Computed values

Crystal; Space group; Theory; Remark; Energy of mixing from CaCl4 and CaBr4 in the P-1 structure [meV/atom]
CaBr₂Cl₂; P-1; rVV10; doubtful: it includes the strain energy of another functional's geometry; -6.652